We ran DFT-r2SCAN on Ag10P2S8ICl3 (space group Cm) and found that its mean atomic volume is 22.1 Å3/atom. When Ba$_{2}$S$_{3}$ (space group I4$_{1}$md) is calculated with DFT-r2SCAN, the mean atomic volume is 29.1 Å3/atom. When HfNiSi$_{2}$ (space group Pmn2$_{1}$) is calculated with DFT-PBE, the mean atomic volume is 14.2 Å3/atom. When Al$_{3}$Rh (space group P4/mmm) is calculated with MACE-MPA-0 (machine-learned potential), the mean atomic volume is 15.2 Å3/atom.